Simulation summary

| compound | system | theory | remark | ¹⁷O C_Q [MHz] |
|---|---|---|---|---|
| a-InGaZnO4 (cooling rate 3 K/ps) | O atom (bonded to 1 Ga and 3 Zn at 1.85 to 2.05 Å), pristine, quenched model 1 | LAK on r2SCAN geometries | such values missed their lab check; a learned potential made the glass | 2.12 |